Simulation summary

Within DFT-r2SCAN, Ga$_6$Zr$_{10}$C in P$\bar{3}$1m is found to have a plasma energy of 2.3 eV, a root mean square Fermi speed of 0.23 ×10⁶ m/s, a states of both spins at Fermi level of 0.75 per eV per atom, an electron phonon coupling lambda of 0.67, a transport electron phonon coupling of 0.72 and a phonon energy below which half of the transport coupling lies of 15 meV.